Calculated properties

- WS3 [Cmce]: PBE formation enthalpy -0.4 eV/atom
- MgHgZn2O4 [Pm]: MACE-MPA-0 (machine-learned potential) formation enthalpy -1.5 eV/atom
- V2ZrSnH2 [Pmm2]: PBEsol formation enthalpy -0.2 eV/atom
- Ca2HfRuO6 [C2/m]: PBE formation enthalpy -2.6 eV/atom
- Hg4Te3Se [P-43m]: PET-OMat-S+D3(BJ) (machine-learned potential) formation enthalpy -0.1 eV/atom
- MgZnO2 [P3m1]: PBE+D3 (remark: doubtful: it includes the strain energy of another functional's geometry) formation enthalpy -2.1 eV/atom
- EuAu3Al7 [R-3c]: PBE+U formation enthalpy -0.5 eV/atom
- Ga4Al2N3P3 [Cm]: PBEsol formation enthalpy -0.5 eV/atom
- pyrochlore Lu2Zr2O7 [Fd-3m]: PBEsol formation enthalpy -3.5 eV/atom
- BaSrTi2O6 [P4/mmm]: WC (remark: doubtful: it includes the strain energy of another functional's geometry) formation enthalpy -3.4 eV/atom
- In4SeS3 [P-3m1], P-3m1 order with 17% unlike pairs: revPBE+D3(BJ) (remark: doubtful: it includes the strain energy of another functional's geometry) formation enthalpy -0.6 eV/atom
- Li2Co3SbO8 [R-3m]: PW91 (remark: doubtful: it includes the strain energy of another functional's geometry) formation enthalpy -1.5 eV/atom
- NbNBr [P-3m1]: LDA formation enthalpy -0.8 eV/atom
- SnReS4, 2D sheet: r2SCAN formation enthalpy -0.2 eV/atom
- LaAgOSe [P3m1]: PBEsol (remark: doubtful: it includes the strain energy of another functional's geometry) formation enthalpy -1.6 eV/atom
- InTaCl8 [P2]: PBEsol (remark: doubtful: it includes the strain energy of another functional's geometry) formation enthalpy -1.4 eV/atom
- TaNbN2 [P-3m1]: PW91 (remark: doubtful: it includes the strain energy of another functional's geometry) formation enthalpy -1.2 eV/atom
- RbCu2CoO3 [Pnma]: PBE+U formation enthalpy -1.1 eV/atom
- InScN2 [P3m1], P3m1 order with 12% unlike pairs: r2SCAN formation enthalpy -1.0 eV/atom
- Ag2MnSn2F14 [C2/m]: PBE+U formation enthalpy -2.4 eV/atom
- In2TeSe [R3m]: r²SCAN+rVV10 formation enthalpy -0.5 eV/atom
- CuZn3Sn2 [Pmm2]: PBEsol formation enthalpy 0.1 eV/atom
- SnSi3C [C2/m]: PBEsol (remark: doubtful: it includes the strain energy of another functional's geometry) formation enthalpy 0.4 eV/atom
- Dy4FeZn4Ge6 [Cmc21]: PBE formation enthalpy -0.5 eV/atom